Calculated properties

Task: estimate the PBE result for the (11-20) surface of BeZnO2 in P3m1 (8.9 Å film).
Answer: calculated lowest direct band-gap energy E_dir 2.410 eV

Q: What does PBE+D3(BJ) give for a two-dimensional crystal of CFeRuTe in Pmn21 (2 layers)?
A: The total magnetic moment per atom is 0.36 Bohr magnetons per atom.

Q: What does r2SCAN give for CdHg2S4Sn in P4/mmm (remark: doubtful)?
A: The mean density of states in a window of roughly ±0.4 eV centred on EF is 0.166 states/eV per atom.

Task: estimate the PBEsol result for the potassium fluoride (110) surface in Fm-3m (16.9 Å film).
Answer: avg. NN distance rNN 2.598 Å, z_max − z_min of the slab's atomic positions 14.84 Å and smallest interatomic separation 2.544 Å

Task: estimate the rev-vdW-DF2 result for HfS2TaTe2 in P2/m.
Answer: mean density of states in a window of roughly ±0.2 eV centred on EF 0.476 states/eV per atom

Q: What does PBE give for a neutral vacancy on the Zr sublattice in a sheet of Hf2S6Zr (36-atom cell, from the pure elements) (remark: doubtful: it includes the strain energy of another functional's geometry)?
A: The formation enthalpy is 7.12 eV.

Q: What does r2SCAN give for neutral Cu on the S site in famatinite Cu3S4Sb (32-atom cell)?
A: The average nearest-neighbor outward relaxation at the defect site is 0.210 Å and the maximum host-atom displacement is 0.407 Å.

Q: What does r2SCAN+rVV10 give for a two-dimensional crystal of beta-zirconium diiodide (1 layer)?
A: The CBM depth below vacuum is 3.80 eV.